Simulation summary

Q: What does rev-vdW-DF2//r2SCAN+rVV10 give for the reaction [CH3S]* + Ru(tmm)(CO)3 → [CH3S]Ru(tmm)(CO)2* + CO (Ru(tmm)(CO)3 = tricarbonyl(trimethylenemethane)ruthenium) at a full inhibitor layer of methanethiol (bound by MeSH → CH3S* + ½ H2; 6.3 per nm²) on bare Ru(0001) surface (slab cell with a surface area of 1.57 nm²) (remark: not checked against measurements; an unconfirmed saddle)?
A: The transition-state energy relative to the separated reactants is 1.72 eV and the Ea from the adsorbed state is 2.01 eV.

Q: What does HSE06-D3(BJ)//r2SCAN+rVV10 give for the reaction [C4H12NSi]* + Ru(chd)(CO)3 → [C4H12NSi]Ru(chd)(CO)2* + CO (Ru(chd)(CO)3 = tricarbonyl(1,3-cyclohexadiene)ruthenium) at a full inhibitor layer of bis(dimethylamino)dimethylsilane (bound by SiMe2(NMe2)2 + H* → SiC4H12N* + C2H7N; 2.1 per nm²) on a-SiO2 with a surface OH coverage of 4.1 per nm² (slab cell with a surface area of 1.45 nm²) (remark: not checked against measurements; an unconfirmed saddle; one patch of a glass that a learned potential made; the slab has a lower form)?
A: The transition-state energy relative to the separated reactants is 1.29 eV and the Ea from the adsorbed state is 2.08 eV.

Task: estimate the rev-vdW-DF2//r2SCAN+rVV10 result for the reaction HfCp2Cl2 → Hf(C5H5)2Cl* + Cl* (HfCp2Cl2 = dichlorobis(cyclopentadienyl)hafnium) at a full inhibitor layer of (dimethylamino)trimethylsilane (bound by SiMe3(NMe2) → SiC5H14N* + ½ H2; 2.0 per nm²) on bare W(110) (1.48 nm² cell) (remark: not checked against measurements; its electronic state is in doubt; the inhibitors move aside, over an unknown barrier).
Answer: transition-state energy relative to the separated reactants 0.71 eV and Ea from the adsorbed state 1.21 eV

Q: What does r2SCAN+rVV10 give for the reaction InMe3 → InMe2* + Me* (InMe3 = trimethylindium) on a-Al2O3 with a surface OH coverage of 7.2 per nm² (slab cell with a surface area of 1.11 nm²) (remark: this method missed its lab check on barriers; one patch of a glass that a learned potential made; the slab has a lower form)?
A: The transition-state energy relative to the separated reactants is -0.96 eV.

Q: What does optB88-vdW//r2SCAN+rVV10 give for the reaction [C4H10N]H* + RuO4 → [C4H10N]ORuO2(OH)* at a full inhibitor layer of butylamine (bound by BuNH2 → C4H11N*; 1.7 per nm²) on amorphous Si3N4 with 4.3 NH2 and 4.3 NH per nm² (1.16 nm² cell) (remark: not checked against measurements; its edge-sharing tetrahedra may be unusually reactive; its electronic state is in doubt; one patch of a glass that a learned potential made; the slab has a lower form)?
A: The transition-state energy relative to the separated reactants is -0.28 eV.

Q: What does r2SCAN+rVV10 give for the reaction [CH3O]* + Ru(PhEt)(Et-chd) → [CH3O]Ru(PhEt)* + Et-chd (Ru(PhEt)(Et-chd) = (1-ethyl-1,4-cyclohexadiene)(ethylbenzene)ruthenium) at a full inhibitor layer of trimethoxy(propyl)silane (bound by Si(nPr)(OMe)3 → SiC5H13O2* + CH3O*; 1.7 per nm²), less one molecule per cell, on clean TiN (100) facet (slab cell with a surface area of 1.78 nm²) (remark: not checked against measurements; a spectator ligand has slipped on or left its metal; from a constrained structure, not a true saddle)?
A: The transition-state energy relative to the separated reactants is 1.78 eV and the Ea from the adsorbed state is 2.97 eV.

Q: What does ωB97M-V//r2SCAN+rVV10 give for the reaction O-H* + Hf(MeCp)2Me(OMe) → O-Hf(MeCp)2Me* + MeOH (Hf(MeCp)2Me(OMe) = methoxo(methyl)bis(methylcyclopentadienyl)hafnium) at a full inhibitor layer of butanethiol (bound by BuSH + OH* → C4H9S* + H2O; 3.3 per nm²) on a-HfO2 with a surface OH coverage of 6.7 per nm² (slab cell with a surface area of 1.19 nm²) (remark: not checked against measurements; a surface atom is drawn up, over an unknown barrier; an unconfirmed saddle; one patch of a glass that a learned potential made)?
A: The transition-state energy relative to the separated reactants is 0.41 eV, the Ea from the adsorbed state is 1.66 eV and the inhibitor-induced shift in transition-state energy (inhibited minus uninhibited surface, each at its best site) is 1.16 eV.

Q: What does optB88-vdW//r2SCAN+rVV10 give for the reaction O-H* + Ru(tmm)(CO)3 → O-Ru(CO)3(tmm·H)* (Ru(tmm)(CO)3 = tricarbonyl(trimethylenemethane)ruthenium) at a full inhibitor layer of bis(dimethylamino)dimethylsilane (bound by SiMe2(NMe2)2 + H* → SiC4H12N* + C2H7N; 2.3 per nm²), less one molecule per cell, on hydroxylated ZrO2(-111) in the monoclinic phase, with 4.5 bridging OH/nm² (slab cell with a surface area of 1.33 nm²) (remark: not checked against measurements)?
A: The transition-state energy relative to the separated reactants is 0.13 eV, the Ea from the adsorbed state is 1.24 eV, the inhibitor-induced shift in transition-state energy (inhibited minus uninhibited surface, each at its best site) is 0.00 eV and the adsorbed-product state energy with respect to the isolated reactants is -0.51 eV.

Task: estimate the r2SCAN+rVV10 result for the reaction Si-O + H2 → Si-H + H-O of one molecule with one Si-O bond in fluorosilicate glass (SiOF) with 7% F (modelled as Si36F8O68) (at one 1.62 Å bond picked as typical, with the attacked Si bonded to 4 O, and the leaving O to 2 Si at an angle of 150° to the bond) (remark: barely checked against measurements; the glass is a bond-switching model; probably about 0.2 eV too low, to judge by coupled cluster on molecules).
Answer: transition-state energy relative to the gas-phase molecule and pristine glass 2.64 eV and activation energy relative to the molecule's lowest-energy state next to the bond 2.77 eV

Q: What does optB88-vdW//r2SCAN+rVV10 give for the reaction Ru(EtCp)2 → Ru(EtCp)* + EtCp* (Ru(EtCp)2 = bis(ethylcyclopentadienyl)ruthenium) at a full inhibitor layer of benzenethiol (bound by PhSH → C6H5S* + ½ H2; 5.4 per nm²) on bare Cu(111) surface (slab cell with a surface area of 1.48 nm²) (remark: not checked against measurements; a surface atom is drawn up, over an unknown barrier; from a constrained structure, not a true saddle)?
A: The transition-state energy relative to the separated reactants is 2.79 eV, the Ea from the adsorbed state is 3.61 eV and the inhibitor-induced shift in transition-state energy (inhibited minus uninhibited surface, each at its best site) is 3.02 eV.

Q: What does PBE0-D3(BJ) on r2SCAN+rVV10 geometries give for the reaction Si-O + HCl → Si-Cl + H-O of one molecule with one Si-O bond in amorphous silicon oxycarbide with 9% C and no H (modelled as Si42C10O64) (at one 1.67 Å bond picked as typical, with the attacked Si bonded to 3 O and 1 C, and the leaving O to 2 Si at an angle of 131° to the bond) (remark: barely checked against measurements; the glass is a bond-switching model; probably about 0.2 eV too low, to judge by coupled cluster on molecules)?
A: The transition-state energy relative to the gas-phase molecule and pristine glass is 1.51 eV and the activation energy relative to the molecule's lowest-energy state next to the bond is 2.05 eV.

Task: estimate the r2SCAN on r2SCAN+rVV10 geometries result for the reaction Si-H + H2S → Si-SH + H2 of one molecule with one Si-H bond in amorphous SiCN:H with a hydrogen content of 39 at.% (simulation cell Si36N22C28H54) (scissile bond 1.49 Å, one site picked for a low-lying TS, Si reaction center bound to 1 H, 2 N and 1 C, departing H bound to 1 Si) (remark: barely checked against measurements; the glass is a bond-switching model; other bonds change too; probably about 0.2 eV too low, to judge by coupled cluster on molecules).
Answer: transition-state energy relative to the gas-phase molecule and pristine glass 1.69 eV and activation energy relative to the molecule's lowest-energy state next to the bond 1.90 eV